DFT results

Calculations on the gas-phase dissociative ionization e⁻ + IrCp(py) → Ir(py)⁺ + Cp + 2 e⁻ (py: pyridine) with r²SCAN-D4//ωB97X-D3(BJ) (remark: not checked against measurements) yield a thermochemical threshold energy at 0 K of 11.57 eV.